Calculated properties

At the GGA-PBEsol level, BaIr<sub>2</sub>Sn<sub>2</sub> (P4/nmm, No. 129) shows a C33 of 153.9 GPa, a C44 of 38.08 GPa, a polycrystalline Poisson's ratio ν (Hill average) of 0.358, a polycrystalline longitudinal sound velocity of 3.732 km s⁻¹, a S-wave velocity of the polycrystalline material of 1.754 km s⁻¹ and a Debye temperature derived from elastic moduli of 207.5 K.

At the GGA-PBEsol level, HfPd<sub>2</sub>Pt (P4/mmm, No. 123) shows a C33 of 324.1 GPa, a C44 of 121.4 GPa and a polycrystalline Poisson's ratio ν (Hill average) of 0.298.

At the GGA-PBEsol level, Pt2PdTe6 (P-31m) shows a C33 of 68.09 GPa, a C44 of 35.67 GPa, a polycrystalline Poisson's ratio ν (Hill average) of 0.266, a polycrystalline longitudinal sound velocity of 3.398 km s⁻¹, a S-wave velocity of the polycrystalline material of 1.919 km s⁻¹ and a Debye temperature derived from elastic moduli of 219.7 K.

At the GGA-PBEsol level, Hf4IrAu (P4/mmm) shows a C33 of 194.1 GPa, a C44 of 91.23 GPa, a polycrystalline Poisson's ratio ν (Hill average) of 0.326, a polycrystalline longitudinal sound velocity of 3.896 km s⁻¹, a S-wave velocity of the polycrystalline material of 1.978 km s⁻¹ and a Debye temperature derived from elastic moduli of 247.0 K.

At the GGA-PBEsol level, Rh<sub>6</sub>Ta<sub>7</sub> (R-3m, No. 166) shows a C33 of 464.5 GPa, a C44 of 87.18 GPa, a polycrystalline Poisson's ratio ν (Hill average) of 0.300, a polycrystalline longitudinal sound velocity of 5.253 km s⁻¹, a S-wave velocity of the polycrystalline material of 2.807 km s⁻¹ and a Debye temperature derived from elastic moduli of 372.0 K.

At the GGA-PBEsol level, W2Mo4C5Si (P3m1) shows a C33 of 710.2 GPa, a C44 of 256.5 GPa and a polycrystalline Poisson's ratio ν (Hill average) of 0.243.

At the r²SCAN level, ScZrSe3 (P-6c2) shows a C33 of 138.4 GPa, a C44 of 42.00 GPa, a polycrystalline Poisson's ratio ν (Hill average) of 0.194, a polycrystalline longitudinal sound velocity of 4.324 km s⁻¹, a S-wave velocity of the polycrystalline material of 2.663 km s⁻¹ and a Debye temperature derived from elastic moduli of 301.8 K.

At the r²SCAN level, Ti2V3Ir (R-3m) shows a C33 of 350.6 GPa, a C44 of 97.85 GPa, a polycrystalline Poisson's ratio ν (Hill average) of 0.314, a polycrystalline longitudinal sound velocity of 6.149 km s⁻¹, a S-wave velocity of the polycrystalline material of 3.202 km s⁻¹ and a Debye temperature derived from elastic moduli of 434.0 K.

According to r²SCAN, AlHfZr (P6<sub>3</sub>/mmc, No. 194) has a C33 of 202.6 GPa, a C44 of 68.02 GPa, a ΔH<sub>mix</sub> relative to Zr<sub>2</sub>Al (P63/mmc) and Hf<sub>2</sub>Al (P63/mmc) of 7.967 meV per atom, a polycrystalline Poisson's ratio ν (Hill average) of 0.264, a polycrystalline longitudinal sound velocity of 4.911 km s⁻¹ and a S-wave velocity of the polycrystalline material of 2.780 km s⁻¹.

At the GGA-PBEsol level, Cs2TlVSe4 (I-42m) shows a C33 of 55.14 GPa, a C44 of 0.62 GPa and a polycrystalline Poisson's ratio ν (Hill average) of 0.384.

According to GGA-PBEsol, Ag<sub>2</sub>BaGa<sub>3</sub> (P6/mmm, No. 191) has a C33 of 133.8 GPa, a C44 of 37.90 GPa, a polycrystalline Poisson's ratio ν (Hill average) of 0.290, a polycrystalline longitudinal sound velocity of 3.814 km s⁻¹, a S-wave velocity of the polycrystalline material of 2.073 km s⁻¹ and a Debye temperature derived from elastic moduli of 250.5 K.

According to GGA-PBEsol, C<sub>2</sub>NbTa (R3m, No. 160) has a C33 of 676.1 GPa, a C44 of 217.6 GPa, a polycrystalline Poisson's ratio ν (Hill average) of 0.226, a polycrystalline longitudinal sound velocity of 7.422 km s⁻¹, a S-wave velocity of the polycrystalline material of 4.418 km s⁻¹ and a Debye temperature derived from elastic moduli of 651.2 K.

At the DFT-LDA level, Ba<sub>2</sub>InO<sub>4</sub> (I4/mmm, No. 139) shows a C33 of 185.8 GPa, a C44 of 39.46 GPa, a polycrystalline Poisson's ratio ν (Hill average) of 0.298, a polycrystalline longitudinal sound velocity of 4.989 km s⁻¹, a S-wave velocity of the polycrystalline material of 2.674 km s⁻¹ and a Debye temperature derived from elastic moduli of 350.2 K.

According to GGA-PBEsol, Fe<sub>4</sub>Ge<sub>6</sub>Hf (I-42m, No. 121) has a C33 of 296.6 GPa, a C44 of 101.8 GPa, a polycrystalline Poisson's ratio ν (Hill average) of 0.251, a polycrystalline longitudinal sound velocity of 5.869 km s⁻¹, a S-wave velocity of the polycrystalline material of 3.383 km s⁻¹ and a Debye temperature derived from elastic moduli of 460.0 K.

At the GGA-PBEsol level, AgMg<sub>5</sub>Zn<sub>2</sub> (I4/mcm, No. 140) shows a C33 of 62.06 GPa, a C44 of 29.34 GPa and a polycrystalline Poisson's ratio ν (Hill average) of 0.278.

According to GGA-PBEsol, Hf2Ni2AlSb (I-42d) has a C33 of 259.5 GPa, a C44 of 79.89 GPa, a polycrystalline Poisson's ratio ν (Hill average) of 0.250, a polycrystalline longitudinal sound velocity of 5.081 km s⁻¹, a S-wave velocity of the polycrystalline material of 2.934 km s⁻¹ and a Debye temperature derived from elastic moduli of 373.0 K.

According to GGA-PBEsol, LaPtSbO6 (P312) has a C33 of 165.8 GPa, a C44 of 59.59 GPa, a polycrystalline Poisson's ratio ν (Hill average) of 0.342, a polycrystalline longitudinal sound velocity of 5.422 km s⁻¹, a S-wave velocity of the polycrystalline material of 2.657 km s⁻¹ and a Debye temperature derived from elastic moduli of 370.3 K.

At the r²SCAN level, LaAu4 (I4/mmm) shows a C33 of 138.1 GPa, a C44 of 10.57 GPa, a polycrystalline Poisson's ratio ν (Hill average) of 0.427, a polycrystalline longitudinal sound velocity of 2.986 km s⁻¹, a S-wave velocity of the polycrystalline material of 1.064 km s⁻¹ and a Debye temperature derived from elastic moduli of 129.0 K.

At the DFT-LDA level, IrMg<sub>6</sub>Zn (I4/mmm, No. 139) shows a C33 of 61.39 GPa, a C44 of 62.91 GPa and a polycrystalline Poisson's ratio ν (Hill average) of 0.285.

According to GGA-PBEsol, Cu<sub>6</sub>HfZr (R-3, No. 148) has a C33 of 290.9 GPa, a C44 of 18.34 GPa, a polycrystalline Poisson's ratio ν (Hill average) of 0.403, a polycrystalline longitudinal sound velocity of 4.484 km s⁻¹, a S-wave velocity of the polycrystalline material of 1.806 km s⁻¹ and a Debye temperature derived from elastic moduli of 253.0 K.

According to GGA-PBEsol, Rh4Pt5Zn (P4/mmm) has a C33 of 363.2 GPa, a C44 of 127.7 GPa, a polycrystalline Poisson's ratio ν (Hill average) of 0.322, a polycrystalline longitudinal sound velocity of 4.952 km s⁻¹, a S-wave velocity of the polycrystalline material of 2.537 km s⁻¹ and a Debye temperature derived from elastic moduli of 349.2 K.

At the GGA-PBEsol level, In<sub>3</sub>Pd<sub>2</sub>Sc<sub>3</sub> (P-62m, No. 189) shows a C33 of 119.3 GPa, a C44 of 51.67 GPa, a polycrystalline Poisson's ratio ν (Hill average) of 0.300, a polycrystalline longitudinal sound velocity of 4.590 km s⁻¹, a S-wave velocity of the polycrystalline material of 2.453 km s⁻¹ and a Debye temperature derived from elastic moduli of 301.7 K.

At the r²SCAN level, MgZr4Zn (P4/mmm) (remark: doubtful: it relaxed to a cell whose proportions differ from the given one's by over 8%) shows a C33 of 95.66 GPa, a C44 of 66.32 GPa, a polycrystalline Poisson's ratio ν (Hill average) of 0.300, a polycrystalline longitudinal sound velocity of 4.732 km s⁻¹, a S-wave velocity of the polycrystalline material of 2.531 km s⁻¹ and a Debye temperature derived from elastic moduli of 301.1 K.

At the r²SCAN level, HfPt<sub>2</sub>Zr (P4mm, No. 99) shows a C33 of 221.5 GPa, a C44 of 36.17 GPa, a polycrystalline Poisson's ratio ν (Hill average) of 0.353, a polycrystalline longitudinal sound velocity of 3.785 km s⁻¹, a S-wave velocity of the polycrystalline material of 1.805 km s⁻¹ and a Debye temperature derived from elastic moduli of 226.0 K.

According to r²SCAN, I<sub>2</sub>MgS<sub>2</sub>Sr<sub>2</sub> (I4/mmm, No. 139) has a C33 of 52.98 GPa, a C44 of 13.19 GPa, a polycrystalline Poisson's ratio ν (Hill average) of 0.275, a polycrystalline longitudinal sound velocity of 3.925 km s⁻¹, a S-wave velocity of the polycrystalline material of 2.187 km s⁻¹ and a Debye temperature derived from elastic moduli of 234.3 K.

According to GGA-PBEsol, Sb<sub>2</sub>SeY<sub>3</sub> (P-3m1, No. 164) has a C33 of 106.7 GPa, a C44 of 62.15 GPa, a polycrystalline Poisson's ratio ν (Hill average) of 0.252, a polycrystalline longitudinal sound velocity of 4.559 km s⁻¹, a S-wave velocity of the polycrystalline material of 2.626 km s⁻¹ and a Debye temperature derived from elastic moduli of 290.3 K.

At the GGA-PBEsol level, AgAl<sub>3</sub>Ge<sub>2</sub>Sc<sub>3</sub> (P-62m, No. 189) shows a C33 of 169.8 GPa, a C44 of 73.18 GPa, a polycrystalline Poisson's ratio ν (Hill average) of 0.263, a polycrystalline longitudinal sound velocity of 5.900 km s⁻¹, a S-wave velocity of the polycrystalline material of 3.345 km s⁻¹ and a Debye temperature derived from elastic moduli of 425.4 K.

According to GGA-PBEsol, Hf4AlP (I422) has a C33 of 272.0 GPa, a C44 of 107.9 GPa, a polycrystalline Poisson's ratio ν (Hill average) of 0.230, a polycrystalline longitudinal sound velocity of 4.741 km s⁻¹, a S-wave velocity of the polycrystalline material of 2.807 km s⁻¹ and a Debye temperature derived from elastic moduli of 351.0 K.

At the DFT-LDA level, AlCa<sub>4</sub>Zn<sub>2</sub> (R-3m, No. 166) shows a C33 of 68.34 GPa, a C44 of 22.43 GPa, a polycrystalline Poisson's ratio ν (Hill average) of 0.282, a polycrystalline longitudinal sound velocity of 4.478 km s⁻¹, a S-wave velocity of the polycrystalline material of 2.469 km s⁻¹ and a Debye temperature derived from elastic moduli of 279.4 K.

According to GGA-PBEsol, Cu<sub>2</sub>MoPt<sub>3</sub> (P4/mmm, No. 123) has a C33 of 298.8 GPa, a C44 of 131.7 GPa, a polycrystalline Poisson's ratio ν (Hill average) of 0.312, a polycrystalline longitudinal sound velocity of 4.864 km s⁻¹, a S-wave velocity of the polycrystalline material of 2.542 km s⁻¹ and a Debye temperature derived from elastic moduli of 353.1 K.

According to GGA-PBEsol, β-MoNi<sub>4</sub> has a C33 of 338.0 GPa, a C44 of 147.8 GPa, a polycrystalline Poisson's ratio ν (Hill average) of 0.321, a polycrystalline longitudinal sound velocity of 6.317 km s⁻¹, a S-wave velocity of the polycrystalline material of 3.242 km s⁻¹ and a Debye temperature derived from elastic moduli of 482.8 K.

According to GGA-PBEsol, TaNb2Mo3 (P4/mmm) has a C33 of 418.2 GPa, a C44 of 73.09 GPa, a polycrystalline Poisson's ratio ν (Hill average) of 0.330, a polycrystalline longitudinal sound velocity of 5.692 km s⁻¹, a S-wave velocity of the polycrystalline material of 2.865 km s⁻¹ and a Debye temperature derived from elastic moduli of 377.2 K.